First-principles data

We ran r2SCAN on antipolar orthorhombic (Pbca) Hf0.5Zr0.5O2 with Sc on 12.5% of the cation sites and compensating vacancies on 3.12% of the O sites (clamped to the polar phase's (001) plane at +2% biaxial strain, in its own lowest orientation, one quasi-random Hf14Zr14Sc4O62 cell) (remark: not checked against measurements) and found that its shortest edge of the pseudocubic cell is 4.975 Å, its middle edge of the pseudocubic cell is 5.155 Å and its longest edge of the pseudocubic cell is 5.339 Å. When the reaction Ru(EtCp)2* + H* → Ru(EtCp)* + EtCpH* on Al-terminated RuAl(100) precovered with 13.6 H per nm² (1.61 nm² cell, EtCpH: 1-ethylcyclopentadiene) is calculated with RPBE//rev-vdW-DF2 (remark: only an estimate, as no saddle converged), the activation barrier from the separately adsorbed reactants is 1.87 eV. We ran rev-vdW-DF2 on the band of the O-H stretch of OH bonded to Ru (one mode per cell) at the reacting site after the step O-Ru(C5H5)* + H2O + H2O → O-Ru(OH)* + CpH + H2O (earlier: RuCp2 binds at O-H and loses Cp as CpH) on SiO₂(101) (α-cristobalite, 4.9 single silanols/nm²) (1.6 nm² supercell) (remark: the product may have lower forms) and found that its mean length of the stretching bonds is 0.972 Å. When monoclinic P21/c ZrO₂ co-doped with Al (3.12%) and V (3.12%) on the cation sublattice (fully relaxed Zr₃₀AlVO₆₄ supercell, one special quasi-random structure) is calculated with r2SCAN, the mean static permittivity (at fixed strain) is 20.9, the lowest principal static permittivity (at fixed strain) is 17.1, the middle principal static permittivity (at fixed strain) is 21.7 and the highest principal static permittivity (at fixed strain) is 23.9.